Simulation summary

Compound; Symmetry; System; Functional; Result
Be2Re; -; (10-10)-oriented slab, ca. 11 Å thick, outermost beryllium exchanged for gallium; r2SCAN meta-GGA; D(E) averaged from about 0.2 eV below to about 0.2 eV above EF 0.395 states/eV per atom
Co3Pt4Cu (110); #123; 7.6-Å-thick slab; r²SCAN+rVV10; "D(E) averaged from about 0.2 eV below to about 0.2 eV above EF 0.820 states/eV per atom; spin polarisation near the Fermi level -48.18 %; largest local magnetic moment (spin contribution) 2.271 μ_B"